Simulation summary

Compound & Space group & Functional & Remark & Result \\
\hline
Bi$_2$Ho$_6$Mn & P$\bar{6}$2m, hexagonal & r²SCAN+rVV10 & 4f levels left out & states at Fermi level with spin-orbit coupling 0.36 per eV per atom \\
Cs$_3$NpS$_8$U$_3$ & R$\bar{3}$m, rhombohedral & r²SCAN+rVV10 & - & states at Fermi level with spin-orbit coupling 0.27 per eV per atom \\
Au$_3$Cu$_4$Ge & P4/mmm, tetragonal & r²SCAN & - & states at Fermi level with spin-orbit coupling 0.29 per eV per atom \\
Au$_2$MnZn$_3$ & Cmmm, orthorhombic & r²SCAN & - & states at Fermi level with spin-orbit coupling 0.29 per eV per atom \\
Ca2AuZnN & P21/m & r²SCAN & - & states at Fermi level with spin-orbit coupling 0.34 per eV per atom \\
Au$_3$GaIn$_4$Sr$_2$ & P$\bar{4}$m2, tetragonal & r²SCAN & - & states at Fermi level with spin-orbit coupling 0.42 per eV per atom \\
IrLa$_2$Pt & P2$_1$/m, monoclinic & r²SCAN & - & states at Fermi level with spin-orbit coupling 0.52 per eV per atom; cohesive energy with spin-orbit coupling 5.80 eV/atom \\
Nb$_6$RhSn & Pm$\bar{3}$, cubic & r²SCAN & - & states at Fermi level with spin-orbit coupling 1.37 per eV per atom \\
In$_2$La$_2$Pd$_3$Pt & P3m1, trigonal & r²SCAN & - & states at Fermi level with spin-orbit coupling 0.47 per eV per atom \\
Bi$_3$SrZr & Pbcm, orthorhombic & r²SCAN+rVV10 & - & states at Fermi level with spin-orbit coupling 0.54 per eV per atom \\
Mg$_{14}$MnSb & P$\bar{6}$m2, hexagonal & r²SCAN & - & states at Fermi level with spin-orbit coupling 0.40 per eV per atom \\
BaCaPtGa & Amm2 & r²SCAN & - & states at Fermi level with spin-orbit coupling 0.60 per eV per atom \\